Simulation summary

crystal; space group; theory; result; lab value
clinopyroxene MnCaSi2O6; -; r²SCAN+U; formation energy -3.04 eV per atom; formation enthalpy = -2947.2 kJ/mol (clinopyroxene, 298 K)
cubic MgY3; Pm-3m; DFT-r2SCAN; magnetic moment 0.52 μB per atom; -
orthorhombic Ca2NaN6; Immm; DFT-r2SCAN; volume 12.9 Å³ per atom; -
trigonal Sn2NbScLi2; P-3m1; DFT-r2SCAN; bulk modulus 80 GPa; -